[r²SCAN] C substituting for Si at the Σ9 (221)[1-10] symmetric tilt grain boundary in fluorite CoSi2, 2.36 solute atoms per nm²: minimum C-Co distance = 1.96 angstrom, minimum C-Si distance = 2.01 angstrom, net Bader charge of the C solute atom = -1.54 e, Δδ_n (normal expansion, relative to clean GB) = -0.16 angstrom